According to r2SCAN, intermetallic Ti5Rh6Au (Immm) has a C_abs/V of a small sphere in water (400–700 nm) of 8.1 μm²/μm³ and a C_abs/V of a small sphere in water (700–1350 nm) of 3.9 μm²/μm³.

At the r2SCAN level, intermetallic Sc4Pd3Au2 (C2/m) shows a C_abs/V of a small sphere in water (400–700 nm) of 20 μm²/μm³ and a C_abs/V of a small sphere in water (700–1350 nm) of 7.6 μm²/μm³.

At the r2SCAN level, Nb2PtZn (Pmmm) shows a C_abs/V of a small sphere in water (400–700 nm) of 13 μm²/μm³ and a C_abs/V of a small sphere in water (700–1350 nm) of 5.1 μm²/μm³.

At the r2SCAN+rVV10 level, the yttrium selenide Y6Se5 (C2/m) shows a C_abs/V of a small sphere in water (400–700 nm) of 43 μm²/μm³ and a C_abs/V of a small sphere in water (700–1350 nm) of 5.8 μm²/μm³.

At the r2SCAN level, intermetallic Pd3Au2Al2 (C2/m) shows a C_abs/V of a small sphere in water (400–700 nm) of 23 μm²/μm³ and a C_abs/V of a small sphere in water (700–1350 nm) of 4.9 μm²/μm³.

According to r2SCAN, Hf2PtP2 (P63/mmc) has a C_abs/V of a small sphere in water (400–700 nm) of 13 μm²/μm³ and a C_abs/V of a small sphere in water (700–1350 nm) of 4.6 μm²/μm³.

At the r2SCAN level, Sr2Cu4Al5 (Fmmm) shows a C_abs/V of a small sphere in water (400–700 nm) of 18 μm²/μm³ and a C_abs/V of a small sphere in water (700–1350 nm) of 5.4 μm²/μm³.

At the r2SCAN level, intermetallic La3Cu2Zn (P4/mmm) shows a C_abs/V of a small sphere in water (400–700 nm) of 22 μm²/μm³ and a C_abs/V of a small sphere in water (700–1350 nm) of 6.6 μm²/μm³.